Computed values

Formula  Space group  Case  Functional  Remark  Net spin moment of the cell [μB]  Largest spin moment on one atom [μB]
O3-type NaCrS$_2$  -  point defect $\mathrm{V_{Cr}}^{×}$, 28 atoms per supercell  DFT (LDA)  -  15  2.565
ZrSiC$_2$  R3m  point defect $\mathrm{In_{Si}}$, 1/7 substitution  revTPSS  doubtful  0.333  0.015
Na$_2$LiRh$_3$O$_6$  C2/m  point defect $\mathrm{Rh_{Na}}^{×}$, 36 atoms per supercell  r2SCAN+D3(BJ)  -  2  1.373
cristobalite-type GeO$_2$  P4$_1$2$_1$2  point defect $\mathrm{F_{i}}^{×}$, 24 atoms per supercell  DFT-r2SCAN  -  1  0.426
Sc$_2$F$_3$Br$_3$  -  point defect $\mathrm{Se_{Br}}$ in a sheet, 1/12 substitution  r2SCAN+rVV10  -  1  0.527
LuSi2NbO8  I-4m2  Ga substituting for Si (site 2 of 2), 1 in 6  DFT-r2SCAN  doubtful  0.411  0.040
Ge3Si3N8  P31c  neutral H interstitial, 28-atom cell  DFT-r2SCAN  doubtful  0.278  0.019
Sn$_2$SeTe  R-3m  point defect $\mathrm{V_{Se}}^{×}$, 28 atoms per supercell  DFT-PBEsol  -  0.073  0.004
MgZnO2  P3m1  Ag substituting for Mg (site 3 of 3), 16.7% Ag  PBEsol+D3(BJ)  doubtful  0.064  0.033
Ga$_3$AlO$_6$  Cm  point defect $\mathrm{V_{Ga}}^{×}$ (site 2 of 3), 40 atoms per supercell  DFT-PBE  -  3  0.647
Bi$_2$Sb$_2$STe$_5$  Cm  point defect $\mathrm{Sn_{Sb}}$ (site 1 of 2), 1/6 substitution  PBE0  doubtful  0.500  0.076
Al$_2$AsSb  P1  point defect $\mathrm{V_{Sb}}^{×}$ (site 3 of 3), 24 atoms per supercell  RPBE  doubtful  0.418  0.156